1. Al4GeO8 (C2/m), at 300 K: DFT (r2SCAN) median group velocity of heat-carrying phonons along the direction of highest thermal conductivity 3.8 km/s, median relaxation time of heat-carrying phonons along the highest-κ direction 6.9 ps
2. RbTbCdTe3 (rubidium terbium cadmium telluride) (Cmcm, #63), temperature: 300 K: r2SCAN+rVV10 median group velocity of heat-carrying phonons along the direction of highest thermal conductivity 1.2 km/s, median relaxation time of heat-carrying phonons along the highest-κ direction 10 ps
3. MgAl2Se4 (magnesium aluminum selenide) (I-42m, #121), temperature: 300 K: r2SCAN+rVV10 v_median of heat carriers along the axis of smallest κ 1.7 km/s, median heat-carrier lifetime in the least thermally conductive direction 50 ps
4. CuAuIn2S4 (copper gold indium sulfide) (Fmm2, #42), temperature: 300 K: DFT (r2SCAN) median group velocity of heat-carrying phonons along the direction of highest thermal conductivity 1.6 km/s, median relaxation time of heat-carrying phonons along the highest-κ direction 14 ps
5. ScInS3 (scandium indium sulfide) (P21/m, #11), temperature: 300 K: r2SCAN+rVV10 v_median of heat carriers along the axis of smallest κ 1.3 km/s, median heat-carrier lifetime in the least thermally conductive direction 13 ps
6. FeP3O11 (C2/c), at 600 K: r2SCAN+U v_median of heat carriers along the axis of smallest κ 1.4 km/s, median heat-carrier lifetime in the least thermally conductive direction 2.0 ps
7. MgMnO6Si2 (C2/c, #15), temperature: 600 K: r2SCAN+U median group velocity of heat-carrying phonons along the direction of highest thermal conductivity 2.8 km/s, median relaxation time of heat-carrying phonons along the highest-κ direction 0.76 ps
8. AgMnO2 (silver manganese oxide) (C2/m, #12), temperature: 300 K: r2SCAN+U v_median of heat carriers along the axis of smallest κ 2.0 km/s, median heat-carrier lifetime in the least thermally conductive direction 10 ps